ωB97X-D3(BJ) gives the gas-phase oxidative addition Ir(EtCp) + CH4 → IrH(EtCp)(CH3) an entropy of the singlet transition state for step 2 of 2 relative to the separated reactants at 298 K and 1 bar of -155.1 J/(mol K) and a zero-point energy contribution to the transition-state enthalpy relative to the separated reactants (singlet pathway, step 2 of 2) of -0.6 kJ/mol.
rev-vdW-DF2 gives the reaction Ti(N(CH3)2)2(C2H4)Cl* → Ti(N(CH3)2)2Cl* + C2H4* on Al-terminated Al3Ti(110) (remark: DFT didn't follow the whole path) a transition-state Ti–C bond length for the bond being broken of 2.15 Å, a ν$_{imag}$ of the transition state (magnitude, slab frozen) of 137 cm⁻¹, a net atomic Bader charges summed over the adsorbate in the transition state of -1.92 e and a zero-point energy correction to the forward activation energy of -0.05 eV.
HSE06 on r2SCAN+rVV10 geometries predicts that hexagonal wurtzite Al$_{0.75}$Sc$_{0.25}$N having Mg on 6.25% of its cation sites and compensating vacancies on 2.08% of its N sites (zero pressure, single Al$_{33}$Sc$_{12}$Mg$_3$N$_{47}$ SQS realization, lowest switching path found with all atoms free to move independently, 48 f.u.) has a computed bandgap (at the transition state) of 2.00 eV.
GGA-PBEsol predicts that randomly placed N atoms on C sites in TaC (Fm-3m) (12.0 per 100 lattice sites, or 24% of the C sites) has a DOS at E$_F$ of 0.34 states/(eV atom).
RPBE//rev-vdW-DF2 gives SiCH3 on Ni-terminated δ-Ni2Si(100), axes b < a < c (remark: the same calculation in rev-vdW-DF2 missed its lab check) a formation energy E$_f$ with respect to gaseous CH$_4$, SiH$_4$ and H$_2$ of -0.28 eV.
r2SCAN+rVV10 predicts that polar o-HfO$_2$ co-doped with cation-site Ta (3.12%) and anion-site N (1.56%) (fully relaxed, single Hf$_{31}$TaO$_{63}$N SQS) has a cell volume normalized per cation site of 33.05 Å³ and a mean polar shift of the anions from ideal fluorite positions of 0.285 Å.
rev-vdW-DF2 predicts that the band of the Zn-S stretch of SH bonded to Zn (2 modes per cell) on mixed adlayer of H$_2$S, SH and H on sphalerite-structure ZnS(110), formed by adsorbing one molecule per top-layer Zn and dissociating a third of the molecules (cell area 1.2 nm²) (remark: not checked against measurements) has an IR intensity per cell from the dynamic dipole normal to the surface of 3.9 km/mol.
r2SCAN+rVV10 gives a 4-atom Ru cluster on bare NiAl(110) (lowest form found, unreacted with the surface) (remark: this method missed its lab check) a −E$_{form}$ per atom of the adsorbed cluster, relative to isolated adatoms (positive = stable) of 0.61 eV, an energy required to detach a single atom from the cluster onto the bare surface as an isolated adatom of 1.58 eV, an E$_{form}$ per atom (vs. bulk metal) of 1.52 eV, an E$_{bind}$ per atom, free-atom reference (positive = stable) of 5.15 eV and an E$_{frag}$ (2 + 2 atoms, fragments adsorbed) of 1.88 eV.